First-principles data

compound  system  theory  remark  log10[k(250 °C)/s⁻¹] for the adsorbed precursor state reacting
amorphous SiO2 with 4.1 OH per nm²  reaction O-H* + Ru(dmbd)(CO)3 → O-Ru(CO)3(dmbd·H)* (Ru(dmbd)(CO)3 = tricarbonyl(2,3-dimethylbutadiene)ruthenium) at a full inhibitor layer of acetic acid (bound by AcOH + OH* → C2H3O2* + H2O; 3.4 per nm²), 1.45 nm² cell, gas at 10 Pa  transition-state theory on optB88-vdW//r2SCAN+rVV10  not checked against measurements; one patch of a glass that a learned potential made; the slab has a lower form; with estimated vibrations  -11.7